Calculated properties

crystal, system, theory, remark, result
0.5 ML O(3-fold hollow)/Mo(110)-(2×1), "F atom (bonded to B, and to Mo of the surface) of intact adsorbed BF3, coverage 0.89 per nm²", RPBE ΔSCF on r²SCAN+rVV10 geometries, "its lab check passed, but had no case like this", "E_B(F 1s) (E_F = 0, calibrated to one experimental line) 685.39 eV"
monoclinic (P21/c) HfO2 with Y on 3.12% of the cation sites and Nb on 3.12% of the cation sites, "stress-free, one quasi-random Hf30YNbO64 cell", HSE06 on r²SCAN+rVV10 geometries, not checked against measurements, calculated bandgap (counting any defect levels) 4.5 eV
"Ge(100)-(2×1), with one H on each dimer atom", "reaction Ge-H* + SiH4 → Ge-SiH3* + H2, 1.28 nm² cell", r²SCAN+rVV10, other bonds change too, "d_Si-Ge (new bond, product state) 2.37 Å"
through-layer Se divacancy on neighbouring sites of the two faces of free-standing single-layer 1T-SnSe2, -, dielectric-dependent range-separated hybrid r²SCAN, -, highest stable charge state 2 e; smallest stable q (signed) 0.00 e